DFT results

formula; symmetry; system; functional; remark; result
β-arsenic telluride; -; (0001) in-plane biaxial strain of -1.6%; rVV10; -; "strain energy 3.621 meV atom⁻¹; mean in-plane stress σ_∥ (positive = tensile) -1.252 GPa"
tetragonal Bi2O2Te (bismuth oxytelluride); No. 139; (110) in-plane biaxial strain of -0.8%; MACE-MPA-0 (machine-learned potential); -; "strain energy 1.334 meV atom⁻¹; mean in-plane stress σ_∥ (positive = tensile) -1.315 GPa"
MnP-type nickel monosilicide; No. 62; (100) in-plane biaxial strain of +2%; MS-PBEl; doubtful; strain energy 7.506 meV atom⁻¹
trigonal In2GaN2As; No. 156; under +4.5% shear between [1-100] and [11-20]; MACE-MPA-0 (machine-learned potential); -; "strain energy 4.865 meV atom⁻¹; σ_shear 1.893 GPa"
trigonal BaSr2ZnSi2O8; No. 164; (11-20) in-plane biaxial strain of -1.5%; TM; -; "strain energy 4.945 meV atom⁻¹; mean in-plane stress σ_∥ (positive = tensile) -3.894 GPa"
ferroelectric LiNbO3; R3c; -1.2% uniaxial strain along [0001]; optPBE-vdW; -; "strain energy 1.024 meV atom⁻¹; uniaxial stress (tension positive) -2.284 GPa"
ZrSn2S4Se2; P3m1; -1.5% uniaxial strain along [11-20]; rVV10; -; "strain energy 1.794 meV atom⁻¹; uniaxial stress (tension positive) -1.585 GPa"
rhombohedral ordered InAs0.8Sb0.2; No. 160; +1.5% uniaxial deformation along [11-20]; DFT (PBEsol); -; "strain energy 1.160 meV atom⁻¹; uniaxial stress (tension positive) 0.906 GPa"
orthorhombic Al4P2AsSb; No. 38; (001) in-plane biaxial strain of -1.5%; DFT (PBEsol); -; "strain energy 3.668 meV atom⁻¹; mean in-plane stress σ_∥ (positive = tensile) -1.691 GPa"
tetragonal HfZrTa2Ge2; No. 107; +1% uniaxial deformation along [110]; MACE-MPA-0 (machine-learned potential); -; "strain energy 1.684 meV atom⁻¹; uniaxial stress (tension positive) 2.862 GPa"
monoclinic CuNiO2; No. 12; under biaxial strain of +1% in the (001) plane, other dimensions fixed; PET-OMat-S (machine-learned potential); -; "strain energy 2.165 meV atom⁻¹; mean in-plane stress σ_∥ (positive = tensile) 3.397 GPa"
tetragonal ordered Hg0.2Zn0.8S; No. 82; (001) in-plane biaxial strain of +1.6%; r2SCAN meta-GGA; -; "strain energy 2.638 meV atom⁻¹; mean in-plane stress σ_∥ (positive = tensile) 1.259 GPa"
CsRb2NbSe3Te; Cm; +2% uniaxial strain along [010]; DFT (PBEsol); -; "strain energy 0.617 meV atom⁻¹; uniaxial stress (tension positive) 0.250 GPa"
monoclinic CaTlSbBr2Cl4; No. 5; -3% uniaxial deformation along [001]; DFT (PBEsol); -; "strain energy 0.879 meV atom⁻¹; uniaxial stress (tension positive) -0.287 GPa"
alpha-germanium selenide; -; (001) in-plane biaxial strain of -1%; r²SCAN+rVV10; -; "strain energy 0.820 meV atom⁻¹; mean in-plane stress σ_∥ (positive = tensile) -0.549 GPa"
tetragonal Cs4TlI4Cl; No. 79; -0.8% uniaxial deformation along [100]; r2SCAN meta-GGA; -; "strain energy 0.167 meV atom⁻¹; uniaxial stress (tension positive) -0.124 GPa"